Mn3CoIr2Ge6 (manganese cobalt iridium germanide) (space group Cmmm) by GGA-PBEsol (remark: doubtful: the cell and its end members may not have kept one structure) -> energy of mixing from MnCoGe2 and MnIrGe2 in the P6/mmm structure -17.01 meV/atom
Li2N2S3O3 (space group C2) by LDA -> volume 12.6 Å³/atom